| Crystal | Case | Theory | Remark | Result |
|---|---|---|---|---|
| nitrided SiO2 on the polar faces of 4H-SiC | N atom (bonded to 4 Si at 1.80 to 1.92 Å; 4.2 Å from the defect's centre; 1.0 Å into the amorphous SiO2 from the interface at the Si face (0001) of 4H-SiC) at an O vacancy (charge +2; 3.9 Å into the amorphous SiO2 from the interface at the Si face (0001) of 4H-SiC) in a stack | PBEsol ΔSCF on HSE06 geometries | atoms' shifts narrowly missed their lab check; one small model of the interface; not converged with the cell's size | core-level N 1s binding-energy shift (relative to the same atom without the defect) 2.20 eV; initial-state part of the N 1s shift (relative to the same atom without the defect) 2.39 eV |
| OH-terminated m-HfO2(-111) (terminal OH: 2.3 nm⁻², bridging OH: 2.3 nm⁻²) | N atom (bonded to 2 C and Sn; N-C 1.44 to 1.45 Å, N-Sn 2.07 Å) of intact adsorbed Sn(NMe2)4, coverage = 0.76/nm2 | HSE06 ΔSCF on r²SCAN+rVV10 geometries | not checked against measurements; at best metastable, as a reacted form is lower | core-level N 1s binding-energy shift (relative to N bonded to 2 C and Sn in gaseous Sn(NMe2)4) -0.56 eV |
| OH- and NH-covered beta-phase Si3N4(0001) (6.0 and 6.0 per nm², respectively) | N atom (in C12H33HfN4; bonded to 2 C and Hf; one of 3 alike) of reacted Hf(NEtMe)4 (turned into C12H33HfN4 (with H from the slab, on O)), coverage = 0.67/nm2 | HSE06 ΔSCF on r²SCAN+rVV10 geometries | not checked against measurements; the surface is metastable, as it has a lower form; other products may be lower | core-level N 1s binding-energy shift (relative to N bonded to 2 C and Hf in gaseous Hf(NEtMe)4) 0.36 eV |
| hydroxylated wurtzite ZnO(0001) (5.6 bridging OH/nm²) | N atom (bonded to 2 C and Si, and to Zn of the surface) of intact adsorbed SiMe3(NMe2), coverage = 0.92/nm2 | HSE06 ΔSCF on r²SCAN+rVV10 geometries | not checked against measurements; the slab has an unscreened polarization field; a bond of the surface opens | core-level N 1s binding-energy shift (relative to N bonded to 2 C and Si in gaseous SiMe3(NMe2)) -0.67 eV |
| SiO2 with an underlying Si3N4 layer | N atom (bonded to 3 Si at 1.75 to 1.90 Å; 3.2 Å from the defect's centre; 3.1 Å into the amorphous Si3N4 from the interface) at an O vacancy (charge 0; 0.3 Å into the amorphous Si3N4 from the interface) in a stack | r²SCAN ΔSCF on HSE06 geometries | atoms' shifts narrowly missed their lab check; one small model of the interface | core-level N 1s binding-energy shift (relative to the same atom without the defect) -0.01 eV |
| hydroxylated (0001) surface of α-Al2O3 with a bridging OH density of 15.3 nm⁻² | N atom (in C4H12N2Sb; bonded to 2 C and Sb; accepting an H bond from O; one of 2 alike) of the adsorbed product of the step O-H* + Sb(NMe2)3 → O-Sb(NMe2)2* + HNMe2, coverage = 0.73/nm2 | PBEsol ΔSCF on r²SCAN+rVV10 geometries | not checked against measurements; the product may have lower forms; less sure, as electrons probably drifted into a level that the hole pulls down | core-level N 1s binding-energy shift (relative to N bonded to 2 C and Sb in gaseous Sb(NMe2)3) -0.75 eV |
| H/Si(100)-(2×1) (1 ML, one H per dimer atom) | N atom (in C12H30HfN3; bonded to 2 C and Hf; one of 3 alike) of the adsorbed product of the step Si-H* + Hf(NEt2)4 → Si-Hf(NEt2)3* + HNEt2, coverage = 0.85/nm2 | PBEsol ΔSCF on r²SCAN+rVV10 geometries | not checked against measurements; the product may have lower forms | core-level N 1s binding-energy shift (relative to N bonded to 2 C and Hf in gaseous Hf(NEt2)4) 0.06 eV |
| La2O3(0001) (hexagonal, hydroxylated, 10.0 OH/nm²) | N atom (in C4H12N2Zr; bonded to 2 C and Zr; one of 2 alike) of the adsorbed product of the step O-H* + O-Zr(NMe2)3* → (O)2Zr(NMe2)2* + HNMe2 (earlier: Zr(NMe2)4 binds at O-H and loses NMe2 as HNMe2), coverage = 0.83/nm2 | r²SCAN ΔSCF on r²SCAN+rVV10 geometries | not checked against measurements; one of several forms of this termination; the surface is metastable, as it has a lower form; the product may have lower forms; a little less sure, as it converged slowly | core-level N 1s binding-energy shift (relative to N bonded to 2 C and Zr in gaseous Zr(NMe2)4) -1.94 eV; final-state (screening) part of the N 1s shift (relative to N bonded to 2 C and Zr in gaseous Zr(NMe2)4) -0.67 eV |
| NH2/H-terminated AlN(10-10) (one NH2 on each top-layer Al, one H on each top-layer N) | N atom (in C9H17N2Zr; bonded to 2 C and Zr; accepting an H bond from N; one of 2 alike) of the adsorbed product of the step N-H* + ZrCp(NMe2)3 → N-Zr(C5H5)(NMe2)2* + HNMe2, coverage = 1.08/nm2 | PBEsol ΔSCF on r²SCAN+rVV10 geometries | not checked against measurements; the product may have lower forms | core-level N 1s binding-energy shift (relative to N bonded to 2 C and Zr in gaseous ZrCp(NMe2)3, a mean over 3 such atoms) -1.57 eV |
| GaN (gallium nitride) | complex formed by Cd on the Ga site and Al on the Ga site, charge -1, atom: N with 1 Al at 1.84 Å, 2 Ga at 1.90 to 1.91 Å and 1 Cd at 2.19 Å, 1.8 Å from the defect | HSE06 ΔSCF on r²SCAN geometries | such values missed their lab check | core-level N 1s binding-energy shift (relative to the perfect crystal) -1.15 eV |
| low-cristobalite SiO2 (101) facet terminated by single silanols at 4.9/nm² | N atom (in C4H12NO3Si; bonded to 2 C and Si) of the adsorbed product of the step O-SiH2(NEt2)* + O3 → O-SiH2(NEtCHMe-OOOH)* (earlier: SiH2(NEt2)2 binds at O-H and loses NEt2 as HNEt2), coverage = 0.61/nm2 | HSE06 ΔSCF on r²SCAN+rVV10 geometries | not checked against measurements; the product may have lower forms | core-level N 1s binding-energy shift (relative to N bonded to 2 C and Si in gaseous SiH2(NEt2)2) 0.88 eV |
| bare Cu(100) slab | N atom (in C6H18N3Ti; bonded to 2 C and Ti, and to Cu of the surface) of the adsorbed product of the step Ti(NMe2)4 → Ti(NMe2)3* + NMe2*, coverage = 0.99/nm2 | r²SCAN ΔSCF on r²SCAN+rVV10 geometries | not checked against measurements; the product may have lower forms | core-level N 1s binding-energy shift (relative to N bonded to 2 C and Ti in gaseous Ti(NMe2)4, after adding the adsorbate-free surface's work function) 0.26 eV; initial-state part of the N 1s shift (relative to N bonded to 2 C and Ti in gaseous Ti(NMe2)4, after adding the adsorbate-free surface's work function) 2.42 eV; final-state (screening) part of the N 1s shift (relative to N bonded to 2 C and Ti in gaseous Ti(NMe2)4, after adding the adsorbate-free surface's work function) -2.16 eV |
| bare Ru(0001) | N atom (bonded to 2 C and Mo, and to Ru of the surface) of intact adsorbed Mo(NtBu)2(NMe2)2, coverage 0.63 per nm² | r²SCAN ΔSCF on r²SCAN+rVV10 geometries | not checked against measurements; partly dissociated, with a bond stretched by over 18% | core-level N 1s binding-energy shift (relative to N bonded to 2 C and Mo in gaseous Mo(NtBu)2(NMe2)2, after adding the adsorbate-free surface's work function) -0.14 eV; initial-state part of the N 1s shift (relative to N bonded to 2 C and Mo in gaseous Mo(NtBu)2(NMe2)2, after adding the adsorbate-free surface's work function) 1.99 eV; final-state (screening) part of the N 1s shift (relative to N bonded to 2 C and Mo in gaseous Mo(NtBu)2(NMe2)2, after adding the adsorbate-free surface's work function) -2.13 eV |